PET-MAD-S 1.6 (machine-learned potential) predicts that MgCd2C3N6 [C2/m] has a shear modulus (VRH average) of 31.95 GPa, a Hill Young's modulus EH of 86.14 GPa, a Γ-point frequency of the computational cell's topmost phonon branch of 2031 cm-1, an energy of mixing ΔE_mix (reference states: MgCN2 and CdCN2, both in space group R-3m) of 1.074 meV/atom, a Poisson's ratio (Voigt–Reuss–Hill average) of 0.348 and a longitudinal wave velocity of the polycrystalline aggregate of 5.767 km s⁻¹.